Computed values

YCuS2(010) (No. 19), terminated by S over S, from the bulk band edges by HSE06 -> electron affinity χ 4.3 eV
Cu2ZnSiSeS3(001) (No. 8), terminated by half a plane of Cu over Se, from the bulk band edges by HSE06 -> electron affinity χ 2.8 eV